DFT results

MnSb2O6 [P321] was studied in HSE06 (on a learned potential's structures, which DFT didn't relax again where its forces were small, with any size correction from that potential's own relaxations, and in HSE06's lattice), where its HSE06-calculated migration energy Em of Cu_i along the easiest route equals 0.488 eV.